Calculated properties

Al1 Co1 Hf3 In1 Zr3 (space group P-6) was studied in MACE-MPA-0 (machine-learned potential), where its bulk modulus equals 108 GPa.

Within SevenNet-0 (machine-learned potential), Nb2 Ti1 V1 (space group F-43m) is found to have a bulk modulus of 147 GPa.

Cu2 Mo1 Ti5 (space group I4/mmm) was studied in GGA-PBEsol, where its bulk modulus equals 143 GPa.

C4 Nb1 Ta2 Ti1 (space group I-4m2) was studied in GGA-PBEsol, where its bulk modulus equals 321 GPa.

TaNbW2Co12 (space group Fmm2) was studied in MACE-MPA-0 (machine-learned potential), where its bulk modulus equals 235 GPa.

Cd1 Mg1 Se3 Zn1 (space group P3m1) was studied in PET-OMAD-S (machine-learned potential), where its bulk modulus equals 52 GPa.

Within PET-OMat-S (machine-learned potential), In3 Zr2 (space group P4/m) is found to have a bulk modulus of 84 GPa.

Within r²SCAN, Al6 Ca1 Pt2 Sr1 (space group Amm2) is found to have a bulk modulus of 83 GPa.